DFT results

| crystal | space group | system | theory | result |
|---|---|---|---|---|
| BaSrTi2O6 | #8 | (010) plane strained biaxially by +0.8% | DFT (PBEsol) | maximum distance from Ba to its first-shell neighbors 2.928 Å; ε⊥ (normal to the (010) plane) -0.329 % |
| BaTiO3 | Amm2 | -2% biaxial strain in the (001) plane | DFT (PBE) | maximum distance from Ba to its first-shell neighbors 3.092 Å; ε⊥ (normal to the (001) plane) 1.164 % |
| Ba2OI2 | #72 | (001) plane strained biaxially by -0.75% | DFT (PBE) | maximum distance from Ba to its first-shell neighbors 2.541 Å; ε⊥ (normal to the (001) plane) 0.401 % |